formula & case & functional & remark & result \\
\hline
single H$_{2}$O molecule on freestanding single-layer h-BN with a 13-atom pore of the three rings around one B, its 9 edge atoms each terminated by one H & at the physisorption minimum & r2SCAN+rVV10 & - & center-of-mass distance from the midplane of the sheet 1.01 angstrom; centre-of-mass distance from the centre of the defect measured parallel to the sheet 0.65 angstrom; angle between the line from the molecule's O to the mean of its H and the normal that points away from the sheet 15 degrees; Bader charge of the molecule 0.00 e; min. r(O_mol···H_sheet) 2.49 angstrom; shortest intermolecular H···H separation between guest and sheet 2.35 angstrom \\
one N2 molecule on free-standing pristine graphene & at the transition state for passing through & r2SCAN+rVV10 & bonds of the sheet break open; the gas bonds to the opening on its way, and may stay there & center-of-mass distance from the midplane of the sheet 0.02 angstrom; acute angle between the molecule's axis and the sheet's normal 90 °; Bader charge of the molecule -1.91 e; min. r(N_mol···C_sheet) 1.34 angstrom; intramolecular N-N bond length 1.347 angstrom; aperture expansion (mean in-plane nearest-neighbor displacement away from the guest) 0.12 angstrom \\